Computed values

[r2SCAN+rVV10 shifted to the HSE06 gap] Fr2RbTlBr6 (space group Fm-3m): direct absorption at 589 nm = 0.00 per μm, efficiency of an ideal solar cell 0.5 μm thick by direct absorption = 3.4 %
[DFT-r2SCAN] Y2AgHg (space group Fm-3m): reflectance (450 nm) = 37 %, reflectance (550 nm) = 42 %, reflectance (633 nm) = 44 %, reflectance (650 nm) = 44 %
[DFT-r2SCAN] Ti3Cu4In (space group P4/mmm): states at the Fermi level = 0.56 per eV per atom
[DFT-r2SCAN] Ni2Cu (space group Immm): formation energy = 0.06 eV per atom
[r2SCAN+U+rVV10] Mn(H2PO4)2·2H2O (space group P2_1/c): bulk modulus = 48 GPa
[DFT-r2SCAN] Y2Ti3O9 (space group Pnma): bulk over shear modulus = 1.82, longitudinal sound speed = 8.22 km/s, transverse sound speed = 4.63 km/s, mean sound speed = 5.15 km/s, Debye temperature = 675 K, minimum lattice thermal conductivity = 1.9 W/(m K)
[DFT-r2SCAN] V2WCr (space group Immm): nearest neighbours (V–Cr) = 2.52 Å, nearest neighbours (W–Cr) = 2.61 Å
[DFT-r2SCAN] AgGaMo2O8 (space group P-3m1): formation energy = -1.83 eV per atom
[DFT-r2SCAN] FeNi3 (space group Cmmm): formation energy = -0.06 eV per atom
[DFT-r2SCAN] Y2Re3Si5 (space group P4/mnc): bulk modulus = 174 GPa
[DFT-r2SCAN] CuV2Se2S2 (space group F-43m): electrons per atom (filled shells, Cu 3d) = 9.6, band centre from the Fermi level (filled shells, Cu 3d) = -2.64 eV, electrons per atom (filled shells, V 3d) = 3.7, band centre from the Fermi level (filled shells, V 3d) = -2.50 eV, electrons per atom (filled shells, Se 4p) = 4.6, band centre from the Fermi level (filled shells, Se 4p) = -3.25 eV
[DFT-r2SCAN] DyNiZn (space group P-62m): colour CIELAB (L*) = 79, colour CIELAB (a*) = 3, colour CIELAB (b*) = -2, colour CIELAB (C*) = 3